Task: estimate the HSE06 result for Ag2Ti3 [I4/mmm].
Answer: density of states within about 0.2 eV of the Fermi energy 0.749 states/eV per atom

Q: What does MACE-MPA-0 (machine-learned potential) give for neodymium cuprate [I4/mmm]?
A: The elastic tensor component C44 is 34.26 GPa, the ν_H is 0.314, the longitudinal sound velocity v_l (polycrystalline) is 5.482 km/s, the v_t (polycrystal) is 2.854 km/s and the θ_D from elastic constants is 395.0 K.

Q: What does PBEsol give for VFeIrNi [Pmmm] (-1% biaxial strain in the (001) plane) (remark: doubtful)?
A: The density of states within about 0.2 eV of the Fermi energy is 0.630 states/eV per atom, the ⟨v_F⟩ is 3.251 10⁵ m/s, the DOS spin polarization near E_F is -34.71 %, the max. atomic spin moment m_s is 1.984 Bohr magnetons, the strain energy is 3.124 meV/atom and the mean in-plane normal stress in the tension-positive convention is -3.975 GPa.

In experiments on LaSi2 (I41/amd), the band gap is 0 eV (tetragonal, a metal, no gap).
Q: What does HISS give for alpha-ThSi2-type LaSi2 [I41/amd]?
A: The calculated band-gap energy is 0.00 eV.